Simulation summary

PBEsol gives TaNi2 [I4/mmm] (r2SCAN structure) (remark: the lattice has imaginary phonons at 295 K in one or more functionals) a ρ₀λ product along a (constant mean free path approximation) of 12.1 ×10⁻¹⁶ Ω m², a ρ₀λ product along c (constant mean free path approximation) of 15.1 ×10⁻¹⁶ Ω m² and a ratio λ/⟨σ⟩ of mean free path to direction-averaged conductivity (constant λ) of 13.0 ×10⁻¹⁶ Ω m².
LAK gives CaPdPb [Pnma] (r2SCAN structure, axes b < a < c) a ρ₀λ product along a (constant mean free path approximation) of 26.5 ×10⁻¹⁶ Ω m², a ρ₀λ product along b (constant mean free path approximation) of 19.2 ×10⁻¹⁶ Ω m², a ρ₀λ product along c (constant mean free path approximation) of 17.4 ×10⁻¹⁶ Ω m² and a ratio λ/⟨σ⟩ of mean free path to direction-averaged conductivity (constant λ) of 20.4 ×10⁻¹⁶ Ω m².
LAK gives niccolite (nickel monoarsenide) (remark: not checked against measurements; the lattice has imaginary phonons at 295 K in one or more functionals) a ρ₀λ product along a (constant mean free path approximation) of 9.43 ×10⁻¹⁶ Ω m², a ρ₀λ product along c (constant mean free path approximation) of 8.03 ×10⁻¹⁶ Ω m² and an orientation-averaged ρ₀λ figure of merit in the constant-mean-free-path approximation of 8.91 ×10⁻¹⁶ Ω m².
HSE06 gives CaCo2Si2 [No. 139] (r2SCAN structure) a ρ₀λ product along a (constant mean free path approximation) of 19.7 ×10⁻¹⁶ Ω m², a ρ₀λ product along c (constant mean free path approximation) of 12.4 ×10⁻¹⁶ Ω m² and a ratio λ/⟨σ⟩ of mean free path to direction-averaged conductivity (constant λ) of 16.5 ×10⁻¹⁶ Ω m².
PBEsol gives SnNb3S6 [No. 182] (r2SCAN structure) a ρ₀λ product along a (constant mean free path approximation) of 25.6 ×10⁻¹⁶ Ω m², a ρ₀λ product along c (constant mean free path approximation) of 280 ×10⁻¹⁶ Ω m² and a ratio λ/⟨σ⟩ of mean free path to direction-averaged conductivity (constant λ) of 36.7 ×10⁻¹⁶ Ω m².
TASK gives AlB2-type scandium diboride (remark: not checked against measurements) a ρ₀λ product along a (constant mean free path approximation) of 10.2 ×10⁻¹⁶ Ω m², a ρ₀λ product along c (constant mean free path approximation) of 12.9 ×10⁻¹⁶ Ω m² and an orientation-averaged ρ₀λ figure of merit in the constant-mean-free-path approximation of 11.0 ×10⁻¹⁶ Ω m².
r²SCAN predicts that hexagonal Nb5Ge3 (r2SCAN structure) has a ρ₀λ product along a (constant mean free path approximation) of 34.1 ×10⁻¹⁶ Ω m², a ρ₀λ product along c (constant mean free path approximation) of 20.7 ×10⁻¹⁶ Ω m² and a ratio λ/⟨σ⟩ of mean free path to direction-averaged conductivity (constant λ) of 28.0 ×10⁻¹⁶ Ω m².
LAK predicts that LaRhIn2 [Cmcm] (r2SCAN structure, axes a < c < b) has a ρ₀λ product along a (constant mean free path approximation) of 22.5 ×10⁻¹⁶ Ω m², a ρ₀λ product along b (constant mean free path approximation) of 22.3 ×10⁻¹⁶ Ω m², a ρ₀λ product along c (constant mean free path approximation) of 17.2 ×10⁻¹⁶ Ω m² and a ratio λ/⟨σ⟩ of mean free path to direction-averaged conductivity (constant λ) of 20.4 ×10⁻¹⁶ Ω m².
LAK gives polarite (Pd2PbBi) (r2SCAN structure, axes b < a < c) a ρ₀λ product along a (constant mean free path approximation) of 19.5 ×10⁻¹⁶ Ω m², a ρ₀λ product along b (constant mean free path approximation) of 18.8 ×10⁻¹⁶ Ω m², a ρ₀λ product along c (constant mean free path approximation) of 26.5 ×10⁻¹⁶ Ω m² and a ratio λ/⟨σ⟩ of mean free path to direction-averaged conductivity (constant λ) of 21.1 ×10⁻¹⁶ Ω m².
r²SCAN gives LaRh2P2 [No. 129] (r2SCAN structure) a ρ₀λ product along a (constant mean free path approximation) of 15.2 ×10⁻¹⁶ Ω m², a ρ₀λ product along c (constant mean free path approximation) of 37.3 ×10⁻¹⁶ Ω m² and a ratio λ/⟨σ⟩ of mean free path to direction-averaged conductivity (constant λ) of 18.9 ×10⁻¹⁶ Ω m².
HSE06 gives body-centered cubic elemental rubidium (r2SCAN structure) a ρ₀ × λ, isotropic constant electron mean free path of 26.4 ×10⁻¹⁶ Ω m².
r2SCAN + spin-orbit coupling gives KCu4As2 [No. 166] (r2SCAN structure) a ρ₀λ product along a (constant mean free path approximation) of 14.1 ×10⁻¹⁶ Ω m², a ρ₀λ product along c (constant mean free path approximation) of 1560 ×10⁻¹⁶ Ω m² and a ratio λ/⟨σ⟩ of mean free path to direction-averaged conductivity (constant λ) of 21.1 ×10⁻¹⁶ Ω m².
r²SCAN gives YRu2Si2 [I4/mmm] (r2SCAN structure) a ρ₀λ product along a (constant mean free path approximation) of 16.2 ×10⁻¹⁶ Ω m², a ρ₀λ product along c (constant mean free path approximation) of 9.96 ×10⁻¹⁶ Ω m² and a ratio λ/⟨σ⟩ of mean free path to direction-averaged conductivity (constant λ) of 13.4 ×10⁻¹⁶ Ω m².
HSE06 predicts that LuCuSb2 [P4/nmm] (r2SCAN structure) has a ρ₀λ product along a (constant mean free path approximation) of 14.5 ×10⁻¹⁶ Ω m², a ρ₀λ product along c (constant mean free path approximation) of 41.9 ×10⁻¹⁶ Ω m² and a ratio λ/⟨σ⟩ of mean free path to direction-averaged conductivity (constant λ) of 18.5 ×10⁻¹⁶ Ω m².
PBEsol predicts that Au2Bi [Fd-3m] (r2SCAN structure) has a ρ₀ × λ, isotropic constant electron mean free path of 24.6 ×10⁻¹⁶ Ω m².
r²SCAN predicts that KNi2In9 [No. 191] (r2SCAN structure) has a ρ₀λ product along a (constant mean free path approximation) of 27.7 ×10⁻¹⁶ Ω m², a ρ₀λ product along c (constant mean free path approximation) of 17.2 ×10⁻¹⁶ Ω m² and a ratio λ/⟨σ⟩ of mean free path to direction-averaged conductivity (constant λ) of 23.0 ×10⁻¹⁶ Ω m².